With optB88-vdW, we obtain for orthorhombic Li3Cl2At (space group No. 44) a computed smallest direct gap of 3.344 eV. Calculations on rhombohedral sodium thallium selenide (NaTlSe2) (space group No. 166) (at the lattice parameters of NaTlS2) with r²SCAN yield a mean distance to the nearest neighbour of 2.794 Å and a mean distance from the Se site to its 6 nearest neighbours of 2.811 Å.